Calculated properties

- MoSbS4 in P-1: r2SCAN+rVV10 formation enthalpy -0.58 eV atom⁻¹